Calculated properties

| Compound | Space group | System | Theory | Remark | Result |
|---|---|---|---|---|---|
| Ag3Al5 | P3m1 | Zn substituting for Ag (site 2 of 6), 5.56% Zn | PBEsol | - | electronic density of states near the Fermi level (within about 0.4 eV) 0.356 states/eV per atom |
| AlRh9V2 | P4/mmm | - | r2SCAN+SOC | - | electronic density of states near the Fermi level (within about 0.4 eV) 0.760 states/eV per atom |
| Mo3V3Si2 | R32 | - | r2SCAN+D3(BJ) | - | electronic density of states near the Fermi level (within about 0.4 eV) 0.454 states/eV per atom |
| Rh2LaP2 | P3221 | Rh_P^×, 30-atom supercell | HSE06 | - | electronic density of states near the Fermi level (within about 0.4 eV) 0.339 states/eV per atom |
| Cu3AsSe4 | P-43m | Si substituting for As, 1 in 8 | PBEsol | - | electronic density of states near the Fermi level (within about 0.4 eV) 0.452 states/eV per atom |
| CrTe3Se8 | P-3m1 | - | rev-vdW-DF2 | - | electronic density of states near the Fermi level (within about 0.4 eV) 0.372 states/eV per atom; spin polarisation near the Fermi level 49.17 %; GH 18.36 GPa; E_VRH 46.93 GPa; elastic stiffness constant C11 89.70 GPa; elastic stiffness constant C12 28.73 GPa |
| Bi2Rh3S2 | I213 | H_i^×, 28-atom supercell | HSE12 | doubtful: the cells may differ in a second way, such as a distortion that only some of them made, so their differences needn't come from the stated change | electronic density of states near the Fermi level (within about 0.4 eV) 0.266 states/eV per atom |
| Cu5Pd5B2 | F-43m | C_B, 1 out of 4 | r2SCAN | - | electronic density of states near the Fermi level (within about 0.4 eV) 0.298 states/eV per atom |